Calculated properties

[PET-MAD-S 1.6 (machine-learned potential)] RuAgZn2 [Fm-3m]: frequency of the lowest Γ-point optical mode (negative values denote imaginary frequencies) = 150.2 cm-1
[DFT-PBEsol] TlCdRhBr6 [P312]: Debye temperature derived from elastic moduli = 122.7 K
[EAM (force field)] Ag5Pd [Cmmm], (100) biaxial strain, ε = +2.4%: ΔE vs. the undeformed cell = 4.374 meV atom⁻¹, average of the two in-plane principal stresses (tension taken as positive) = 1.602 GPa
[PET-OMat-S (machine-learned potential)] CoKTe2 [R3m]: formation enthalpy = -0.4 eV/atom